First-principles data

Within DFT-PBEsol, Ge1 Sn11 (P31m) ([0001]–[1-100] shear strain: +1.5%) is found to have a D(E) averaged from about 0.4 eV below to about 0.4 eV above EF of 0.099 states/eV per atom, an energy relative to the unstrained structure of 0.441 meV atom⁻¹ and a tangential stress of 0.279 GPa.
Within PET-OMat-S (machine-learned potential), Cs1 Fe2 P2 (I4/mmm) is found to have a cell volume per atom of 21 Å³ per atom.